Simulation summary

r2SCAN+rVV10 gives a polar Pca2_1 Hf0.5Zr0.5O2(001) slab between the (110) faces of two molybdenum electrodes shorted together (8 cation planes thick, ordered alloy, bcc Mo strained to fit the film, single domain, polarization counted from cubic fluorite, with Si in place of all the outermost cations at its top interface, polarized away from the top interface, at the interface that the polarization points away from) (remark: not checked against measurements; the film reconstructed here) an areal density of contacts from the film's O to the electrode's Mo of 18.9 per nm², a shortest length of contacts from the film's O to the electrode's Mo of 2.10 Å, a mean length of contacts from the film's O to the electrode's Mo of 2.21 Å, an areal density of contacts from the film's Si to the electrode's Mo of 7.6 per nm², a shortest length of contacts from the film's Si to the electrode's Mo of 2.53 Å and a mean length of contacts from the film's Si to the electrode's Mo of 2.92 Å.
r2SCAN+rVV10 predicts that a shorted capacitor of polar (Pca21) HfO2 (111) between Mo-ended MoN(0001) electrodes (6 cation planes thick, NiAs-type MoN strained to fit the film, abrupt single-domain model, polarization counted from cubic fluorite, at the interface that the polarization points away from) (remark: not checked against measurements; the electrode is strained by up to 5.9%) has an areal density of contacts from the film's O to the electrode's Mo of 15.6 per nm², a shortest length of contacts from the film's O to the electrode's Mo of 2.02 Å, a mean length of contacts from the film's O to the electrode's Mo of 2.23 Å, an areal density of contacts from the film's Hf to the electrode's Mo of 31.2 per nm², a shortest length of contacts from the film's Hf to the electrode's Mo of 2.99 Å and a mean length of contacts from the film's Hf to the electrode's Mo of 3.37 Å.